Calculated properties

## C7H12N4O5 (P21)
r²SCAN+rVV10 results
energy separation ΔE to the next valence band: 0.00 eV

## Ac2CuOsO8 (P-1)
DFT (r2SCAN) results
heat of formation: -2.11 eV/atom